First-principles data

1. a parallel bilayer of BN in Ab Bc stacking, under a vertical pressure of 0.5 GPa, sites lettered from the bottom, anions in capitals: HSE06 on r2SCAN+rVV10 geometries (remark: not checked against measurements) energy of the valence band top at K measured from the vacuum level above -6.504 eV, fraction of the VBM state localized on layer 1 from the bottom 100 %, fraction of the VBM state localized on layer 2 from the bottom 0.00 %
2. a 4-layer stack of WS2 in AbA BcB CaC BcB stacking, sites lettered from the bottom, anions in capitals: rev-vdW-DF2 with spin-orbit coupling (remark: not checked against measurements) valence-band maximum (VBM) at Γ vs. vacuum above the slab -5.350 eV, fraction of the VBM state localized on layer 1 from the bottom 6 %, fraction of the VBM state localized on layer 2 from the bottom 34 %, fraction of the VBM state localized on layer 3 from the bottom 48 %, fraction of the VBM state localized on layer 4 from the bottom 12 %, conduction band edge at a fraction 0.53 of the path from Γ to K with respect to the vacuum level above the slab -4.362 eV